Calculated properties

Within binary-encounter-Bethe (BEB) theory on G0W0 levels//ωB97X-D3(BJ), gaseous InH3(NHMe2) (name: (dimethylamine)trihydridoindium) (remark: not checked against measurements) is found to have an energy of the electron-impact ionisation cross-section maximum of 73 eV.
a freestanding ZrO2 membrane with (111) faces and 6 cation layers, derived from the monoclinic P21/c polymorph (clean surfaces, 1 Sr substituting for Zr and 1 O vacancy per 49 Å² cell, dopants in the subsurface (second) cation layer) was studied in r2SCAN+rVV10 (remark: this method missed its lab check; includes a lasting rearrangement of the host), where its E_seg relative to the middle of the film (negative means favorable) equals -1.122 eV per Sr.
An O atom (bonded to 1 In and 3 Zn; 3.86 Å from the defect) at interstitial H (charge -1; as H on metal; nearest metals Zn at 1.7 Å, In at 2.0 Å, Zn at 2.7 Å, In at 2.8 Å and Zn at 2.9 Å) in amorphous In-Zn oxide (In:Zn = 1:2) was studied in r²SCAN (remark: not checked against measurements; a learned potential made the glass; usually not the lowest form at this charge; includes a lasting rearrangement of the glass; without the cell's charged background, about 0.2 eV higher per unit of positive charge; with the core hole its sign may differ), where its initial-state O 1s core-level binding energy shift relative to the O average in the defect-free film equals 0.08 eV and its initial-state contribution to the O 1s binding energy shift, referenced to the same atom with no defect present equals -0.17 eV.
the gas-phase reaction PtHF5 + H2 → PtH2F4 + HF was studied in ωB97M-V//ωB97X-D3(BJ) (remark: this method missed its lab check on activation energies; DFT didn't confirm the whole path; a species has a lower, rearranged form; strong spin-orbit coupling is left out), where its ΔHTS (T = 298 K, triplet, step 2/2, rel. to separated reactants) equals -131.9 kJ/mol.
Within ωB97M-V/SMD//B3LYP-D4 with 12 explicit outer waters, the loss of H⁺ from the neutral complex [Ni(CH2N5)2(H2O)4] to give [Ni(CH2N5)2(OH)(H2O)3]⁻ in water (ligand, in any protonation state: 5-aminotetrazolate) (remark: this method missed its lab check; the method's mean absolute error on like measurements is 1.6 log units; a species may have a lower form) is found to have a negative base-10 logarithm of the acid dissociation constant at 25 °C of 9.5 and a standard Gibbs free energy change for the reaction at 25 °C of 54.4 kJ/mol.
Li-Ta co-doped wurtzite GaN with 4.17% Li and 4.17% Ta on the cation sites (fully relaxed Ga44Li2Ta2N48 supercell, one special quasi-random structure) was studied in LDA (remark: not checked against measurements), where its electromechanical coupling factor kt² equals 2.2 %.
a freestanding Hf0.5Zr0.5O2 membrane with (001) faces and 6 cation layers, derived from the monoclinic P21/c polymorph (Hf/Zr alternating planes, 2×1 cell, bare surfaces, 2 Sc_Hf and 1 V_O per 53 Å² cell, dopants in the central layers) was studied in r2SCAN+rVV10 (remark: not checked against measurements; its sign can depend on which middle layer the dopants took), where its change in the vacuum-level step ΔE_vac due to doping (high-E_vac minus low-E_vac surface, labeled before doping) equals -0.30 eV.
Within optB86b-vdW, AbA BcB-stacked Janus bilayer WSSe (Se-W-S/S-W-Se) (biaxial strain of +2%, stacking sequence read from the bottom up, capital letters denote anions) (remark: not checked against measurements) is found to have a VBM relative to the vacuum level above of -4.662 eV and a conduction band edge with respect to the vacuum level above the slab of -3.875 eV.
Within ωB97M-V/C-PCM//B3LYP-D4, the wet-etch reaction in which liquid water breaks the Si-Si bond of silicon modeled as a Si(SiH3)F2-SiH3 cluster (in water alone, 1 additional explicit solvent water, direct route with no adduct) (remark: this method missed its lab check; the change with temperature is unreliable) is found to have a log10 of the Eyring rate constant per bond (s⁻¹) in pure water at 80 °C of -6.1 and a log10 of the Eyring rate constant per bond (s⁻¹) in pure water at 160 °C of -3.9.
Within r2SCAN+rVV10, ruthenium-doped 2H-WS2 (P63/mmc) at a doping level of 7.7×10²⁰ atoms/cm³ (4.17% W-site substitution) (bulk layered crystal, periodic array of neutral dopants, at the undoped r2SCAN+rVV10 lattice, site symmetry mm2) (remark: not checked against measurements; another form is close in energy, and other methods may prefer it) is found to have a mean bond distance between the ruthenium atom and its first neighbours of 2.378 Å, a shortest Ru nearest-neighbor distance of 2.317 Å, a largest distance from Ru to a nearest neighbor of 2.409 Å, a Ru off-centering distance of 0.27 Å, an average nearest-neighbor distance of the replaced atom in the undoped crystal of 2.409 Å and a direction-averaged linear strain of the lattice at zero stress of 0.022 %.
V on W's site in W2N (space group I41/amd) was studied in optB86b-vdW on r2SCAN geometries (remark: not checked against measurements; the host's order may not be its lowest), where its solution energy of V relative to bulk V and bulk W equals -1.46 eV.
Within collision-limit rate theory on ωB97M-V//ωB97X-D3(BJ), the gas-phase reaction Sc(OH)Cl2 + H2O → Sc(OH)2Cl + HCl (remark: this method missed its lab check on rates; no saddle was found, and the real rate may be far lower; the pair may be trapped as a complex) is found to have an upper limit to log10 of the reaction efficiency k/k_coll at 100 °C (high-pressure limit) of -4.8, an upper limit to log10 of the reaction efficiency k/k_coll at 200 °C (high-pressure limit) of -3.7, an upper limit to log10 of the reaction efficiency k/k_coll at 300 °C (high-pressure limit) of -3.0 and an upper limit to log10 of the reaction efficiency k/k_coll at 400 °C (high-pressure limit) of -2.5.
The reaction O-H* + Mn(EtCp)2 → O-Mn(EtCp)* + EtCpH (first ligand exchange) on hydroxylated (0001) surface of α-Al2O3 with a bridging OH density of 15.3 nm⁻² (in-plane supercell area 1.37 nm²) was studied in HSE06-D3(BJ)//r2SCAN+rVV10 (remark: not checked against measurements), where its E_des of the gaseous product equals 0.89 eV.
Within HSE, Sn on S's site in Ge4Se3S (space group P-1) (an ordered alloy) (remark: a lower state may be missing; a charge may not be stable) is found to have a (0/-1) acceptor level above the valence band of 0.80 eV, a (0/-1) acceptor level below the conduction band of 0.67 eV, a (-1/-2) double acceptor level above the valence band of 0.85 eV and a (-1/-2) double acceptor level below the conduction band of 0.62 eV.
A Ga-on-As antisite complexed with a Se-for-As substitution in zinc blende AsGa (space group F-43m, No. 216) (charge -1, atom: Ga with 4 Ga at 2.35 to 2.37 Å, part of the defect) was studied in r2SCAN ΔSCF (remark: such values missed their lab check, which had only other elements; one k-point can split like atoms by about 0.3 eV), where its Ga 2p core-level shift (CLS) referenced to the ideal bulk crystal equals -1.99 eV, its initial-state contribution to the Ga 2p core-level shift relative to the perfect crystal equals -1.60 eV and its ΔEB(Ga 2p) due to final-state effects (vs. the pristine host) equals -0.39 eV.
Within r²SCAN, an O atom (bonded to 1 In and 2 Ga; to 3 Ga without the defect; 2.06 Å from the defect) at an O vacancy holding one H (charge +1; as H on metal; the missing O was bonded to 1 In and 2 Ga; nearest metals Ga at 1.7 Å, In at 2.2 Å, Ga at 2.8 Å, Ga at 3.0 Å and Ga at 3.3 Å) in amorphous indium-gallium oxide (1:5 In:Ga) (remark: such values missed their lab check; a learned potential made the glass; includes a lasting rearrangement of the glass) is found to have a C_Q (e²qQ/h) of ¹⁷O of 5.60 MHz and an electric-field-gradient (EFG) asymmetry η of 0.57.
Within LDA, rock-salt MgO with 4 Ba for Mg in 16 formula units (one quasi-random cell, stress-free, space group P1, pseudocubic axes a ≤ b ≤ c) (remark: the same calculation in r2SCAN+rVV10 missed its lab check; the rock-salt cell is probably only metastable; the rock-salt cell is partly reconstructed) is found to have a soft-mode frequency along the b axis of 88 1/cm, a c-axis soft-mode frequency of 136 1/cm, a fraction of the a-axis ionic permittivity due to the soft mode of 0.10 and a relative contribution of the soft mode to the lattice dielectric constant along b of 0.09.
Within r²SCAN, a single Cl-for-O substitution in a low-density model of amorphous InGaZnO4 at 5.53 g/cm³ (charge +1, as a chloride ion, with Cl bonded to Ga at 2.33 Å, In at 2.60 Å) (remark: a learned potential made the glass) is found to have a wavenumber of the highest harmonic normal mode of the defect in a frozen host of 247 1/cm and a net charge on that Cl (Bader partitioning) of -0.64 e.
A Zn atom (bonded to 4 O; 3.98 Å from the defect) at an O vacancy (charge +2; the missing O was bonded to 4 Zn; nearest metals Zn at 2.1 Å, Zn at 2.4 Å, Zn at 2.6 Å, Zn at 3.0 Å and Ga at 3.2 Å) in amorphous Ga-Zn oxide (Ga:Zn = 1:5) was studied in LAK on r2SCAN geometries (remark: such values missed their lab check; a learned potential made the glass; includes a lasting rearrangement of the glass), where its ⁶⁷Zn NMR quadrupolar coupling parameter C_Q equals 17.2 MHz.
An O atom (bonded to 2 Ga and 1 Zn at 1.85 to 2.10 Å) in non-crystalline In–Ga–Zn oxide with [In]:[Ga]:[Zn] = 1:3:6 (undefected host, quenched structure no. 8) was studied in r²SCAN (remark: such values missed their lab check; a learned potential made the glass; the sign means little, as η is near 1), where its C_Q (e²qQ/h) of ¹⁷O equals 5.62 MHz and its electric-field-gradient (EFG) asymmetry η equals 0.93.
Zn on Bi's site in Aurivillius-phase SrBi2Ta2O9 (space group Cmc21) was studied in r2SCAN with HSE06 band edges (remark: the carriers may be the host's own; a charge may not be stable; a further charge may be stable; this method missed its lab check), where its upper limit of the stable charge-state range equals 3 e.
Within dielectric-dependent range-separated hybrid r2SCAN, Hf-site Zn in free-standing 1T-HfS2 single layer (remark: one charge is never the lowest in HSE06 (negative U); such values missed their lab check) is found to have a (+2/+1) double donor level above the valence band of 0.97 eV, a (+2/+1) double donor level below the conduction band of 2.08 eV, a charge-state transition energy E(+2/+1) on the absolute vacuum scale of -6.52 eV, a (+1/0) donor level above the valence band of 0.51 eV, a (+1/0) donor level below the conduction band of 2.54 eV and a charge-state transition energy E(+1/0) on the absolute vacuum scale of -6.98 eV.
Within r2SCAN+rVV10, a gain peak (mostly the N-H stretch of weakly hydrogen-bonded NH2 bonded to Si) in the infrared difference spectrum (after less before, reacting groups only, field normal to the surface, 20 cm-1 line width) of the step N-H* + HfI4 → N-HfI3* + HI on β-Si3N4(0001) covered with NH2 (6.0 nm⁻²) and NH (6.0 nm⁻²) (1.5 nm² per periodic cell) (remark: such values missed their lab check in r2SCAN+rVV10; the product may have lower forms) is found to have a vibrational frequency in the harmonic approximation of 3431 1/cm.
trivalent Si (one dangling bond, neighbors Ge, O and Si) near the interface between SiO2 and (001)-oriented Si0.5Ge0.5 epitaxially strained to Si (0.7 Å into the Si0.5Ge0.5 from interface 2, total charge 0, reaction: Si-H → H in one of that atom's back bonds) was studied in HSE06 + transition-state theory with a kT/h prefactor (remark: one path at one site in one model; this method missed its lab check), where its log10 of the forward rate constant (s⁻¹) from the ZPE-corrected barrier at 125 °C equals -10.8 and its log10 of the forward rate constant (s⁻¹) from the ZPE-corrected barrier at 400 °C equals -0.9.